Computed values

[RPBE ΔSCF on r2SCAN+rVV10 geometries] clean Pt(111), surface Pt atom (bonded to 9 Pt, and to C and W of the adsorbate; 0.1 Å above the adsorbate-free surface's top heavy atom) beside the adsorbed product of the step W(CO)6 → W(CO)5* + CO*, at a coverage of 0.94/nm² (remark: its lab check passed, but had no case like this; the program warned about the relaxation's electronic state; the product may have lower forms): binding energy of the Pt 4f7/2 photoemission line (zero at the Fermi level, calibrated using one measured line) = 71.50 eV, Pt 4f7/2 BE shift from the substrate signal = 0.44 eV